Within harmonic transition-state theory on r²SCAN+rVV10//rev-vdW-DF2, the dissociation of adsorbed NH<sub>2</sub>NH into adsorbed NHNH and H on Ru(10-11) (remark: the same calculation in rev-vdW-DF2 missed its lab check on barriers) is found to have a 200 °C forward rate constant, log10(k/s⁻¹) of 6.3, a 300 °C forward rate constant, log10(k/s⁻¹) of 7.5, a 400 °C forward rate constant, log10(k/s⁻¹) of 8.3 and a log10 of the reverse rate coefficient in s⁻¹ per surface site at 300 °C, for unit coverages of the reacting species of -0.3.
Within harmonic transition-state theory on r²SCAN+rVV10//rev-vdW-DF2, the reaction MoCp(CO)2(NO)* → Mo(CO)2(NO)* + (Cp)* on Mo(321) precovered with 1.8 (Cp) per nm² (1.67 nm² cell) (remark: the same calculation in rev-vdW-DF2 missed its lab check on clean surfaces' barriers; an adsorbed state may be short-lived; the barrier may be far too high, as the path may not begin at the reactant's lowest pose; may be too fast, as any rise to the separated fragments isn't counted) is found to have a 200 °C forward rate constant, log10(k/s⁻¹) of -2.9, a 300 °C forward rate constant, log10(k/s⁻¹) of 0.0 and a 400 °C forward rate constant, log10(k/s⁻¹) of 2.0.